Simulation summary

When the (11-20) surface of MgZnO2 (P-6m2) (3.5 Å film) is calculated with GGA-PBEsol, the surface energy is 1.11 J/m².
When ordered In0.6Al0.4As0.8Sb0.2(11-20) (R3m, no. 160) (6.5 Å thin film) is calculated with PET-OMat-S (machine-learned potential), the surface energy is 0.47 J/m².
We ran GGA-PBE on Na4IrO4(001) (I4/m, no. 87) (4.7 Å thin film) (remark: doubtful: it includes the strain energy of another functional's geometry) and found that its surface energy is 0.45 J/m².
We ran r2SCAN meta-GGA on the (11-20) surface of SnSeTe (P3m1) (6.2 Å film) (remark: doubtful: it includes the strain energy of another functional's geometry) and found that its surface energy is 0.29 J/m².
When MoPt2(001) (Immm, no. 71) (16.5 Å thin film) is calculated with PET-OMAD-S (machine-learned potential), the surface energy is 2.41 J/m².
When Na3HF2(100) (C2/m, no. 12) (10.0 Å thin film) is calculated with SevenNet-l3i5 (machine-learned potential), the surface energy is 0.54 J/m².
When the (001) surface of RuO2 (P42/mnm) (7.7 Å film) is calculated with DFT-LDA (remark: doubtful: it includes the strain energy of another functional's geometry), the surface energy is 2.30 J/m².
When MoIr(11-20) (P-6m2, no. 187) (9.6 Å thin film) is calculated with SCAN (remark: doubtful: it includes the strain energy of another functional's geometry), the surface energy is 3.17 J/m².